Simulation summary

Formula, Symmetry, Method, Directionally averaged long-wavelength refractive index
KYTe2, P-3m1, GGA-PBEsol, 2.620